crystal	space group	system	functional	result
Hf2CN4	P-3m1	(11-20) surface, 5.3 Å film	HSE06	calculated band gap 2.54 eV
Ni₂W	P6/mmm	(101̄0) facet, 3.5 Å thick film	PBEsol+SOC	WF 4.98 eV